First-principles data

| crystal | case | theory | remark | energy of the initial state relative to the neutral dangling bond alone and HF in the gas [eV] |
|---|---|---|---|---|
| interface of SiO$_2$ on Si$_{0.5}$Ge$_{0.5}$(001) (strained to match Si) with a nearby Si dangling bond whose three back bonds go to Ge, O and Si | 0.7 Å into the Si0.5Ge0.5 from interface 2, total charge 0, reaction: Si• + HF → Si-F + H | LC-ωPBE | one path at one site in one model; the released atom ends up bonded, not free; an end point may not be fully relaxed; the path dips below its start; not checked against measurements | 0.47 |